Simulation summary

Formula & Symmetry & System & Theory & Remark & Result \\
\hline
Al2SSe2 & Immm & - & SCAN & - & theoretical smallest direct gap 1.447 eV \\
Sn₄S₃Te & #15 & - & vdW-DF-cx & doubtful: it includes the strain energy of another functional's geometry & formation energy -0.54 eV/atom \\
ZrPtS3Se & Cm & - & r²SCAN+D3(BJ) & - & mean distance from the Pt site to its 6 nearest neighbours 2.458 Å \\
SnMoS₂Se₂ & #164 & - & LDA & - & volume 20.2 Å³/atom \\
NbTe & P63/mmc & - & PBEsol & - & density 8.047 g/cm³; mean distance to the nearest neighbour 2.765 Å; lattice constant a 4.466 Å; lattice constant c 5.270 Å; mean distance from the Nb site to its 8 nearest neighbours 2.830 Å \\
ZnMoN2 & P-6m2 & - & LDA & - & theoretical band gap 0.00 eV \\
Ga₂Al₂B₃As₇ & #160 & - & PBEsol & - & volume 18.7 Å³/atom \\
Cu₂ZrTe₃ & #44 & - & PET-OMat-S (machine-learned potential) & - & lowest optical phonon at the zone centre (negative if imaginary) 21.86 cm⁻¹ \\
Ag6PO5Br & F-43m & - & r²SCAN & - & formation energy -0.82 eV/atom \\
NbMoAuAl₅ & #25 & - & PBEsol & - & elastic Debye temperature 480.1 K \\
CoRuCu10 & Pm & - & HSE06 & - & density of states within about 0.4 eV of the Fermi level 0.300 states/eV per atom; spin polarisation near the Fermi level -7.25 % \\
anorpiment (arsenic trisulfide) & - & - & r²SCAN & - & hole mass (harmonic mean over directions) 1.330 m_e; median energy of the optical transitions 5.373 eV \\
Zr₅Se₄ & #87 & under uniaxial strain of -1% in the [110] direction & r²SCAN & - & volume 22.2 Å³/atom \\
InAl₃O₆ & #12 & - & PBEsol & - & mean electron effective mass 0.34 m_e \\
V₅Ge & #65 & - & SevenNet-l3i5 (machine-learned potential) & - & volume 13.6 Å³/atom \\
Ca2FeN2 & C2/m & - & HSE06 & not the ground state; doubtful & volume 15.7 Å³/atom \\
VRe₇ & #123 & - & HSE06 & - & density of states within about 0.2 eV of the Fermi level 0.573 states/eV per atom; shear modulus (Hill average) 175.8 GPa; Young's modulus (Hill average) 456.9 GPa; elastic constant C11 625.8 GPa; elastic constant C12 225.7 GPa; elastic constant C13 295.9 GPa \\
CaMgAg₂Au₃ & #5 & - & N12 & - & volume 19.3 Å³/atom \\
C8H18N2O4 & C2/m & at 6 GPa & HSE12 & - & theoretical smallest direct gap 6.838 eV \\
IrGa & #62 & - & SCAN & - & density of states within about 0.4 eV of the Fermi level 0.507 states/eV per atom \\
Ba₂CaRuSe₆ & #87 & under biaxial strain of +1.2% in the (001) plane & SevenNet-0 (machine-learned potential) & - & volume 28.7 Å³/atom \\
SnHg₂Zn₃Te₆ & #5 & - & HSE06 & doubtful: it includes the strain energy of another functional's geometry & formation energy -0.21 eV/atom \\
ZrNi2As2 & I4/mmm & - & PBEsol+DMFT & - & largest lasting moment of a d shell in the paramagnet 0.048 μB; largest instantaneous moment of a d shell 0.964 μB; mass enhancement of the quasiparticles 1.152 \\
Ca2RuSbO6 & C2/m & - & r²SCAN & - & net magnetic moment 0.10 μB/atom \\